formula	symmetry	system	method	computed Eg [eV]	measured
LaLuO3	P3m1	shear strain of +2.25% between the [0001] and [1-100] directions	HSE06@PBE	6.06	unstrained LaLuO3 (perovskite, Pnma): optical gap = 5.6 eV